Computed values

## Co2Pd2Cu in I4mm
GGA-PBEsol results
lowest Γ-point phonon frequency excluding acoustic modes (imaginary reported as negative): 106.5 cm^-1

## C₄NbTaV₂ in C2/m, no. 12
PET-OMat-S (machine-learned potential) results
lowest Γ-point phonon frequency excluding acoustic modes (imaginary reported as negative): 119.0 cm^-1

## Co₃Cu₂NiPd₂ in P-4m2, no. 115
MACE-MPA-0 (machine-learned potential) results
lowest Γ-point phonon frequency excluding acoustic modes (imaginary reported as negative): 93.99 cm^-1

## α-NbO2 in I41/a
HSE results
lowest Γ-point phonon frequency excluding acoustic modes (imaginary reported as negative): 75.55 cm^-1

## O₆Pt₃Re in Cmmm, no. 65
HSE results
lowest Γ-point phonon frequency excluding acoustic modes (imaginary reported as negative): 137.5 cm^-1

## Ga₂La₂N₇Sc₃ in I4mm, no. 107
MACE-MPA-0 (machine-learned potential) results
lowest Γ-point phonon frequency excluding acoustic modes (imaginary reported as negative): -229.1 cm^-1

## MgS₂Zr in P6₃/mmc, no. 194
GGA-PBEsol results
lowest Γ-point phonon frequency excluding acoustic modes (imaginary reported as negative): 84.19 cm^-1

## Ge₂Mo₂Si₄W in C2/m, no. 12
PET-MAD-S 1.6 (machine-learned potential) results
lowest Γ-point phonon frequency excluding acoustic modes (imaginary reported as negative): 152.0 cm^-1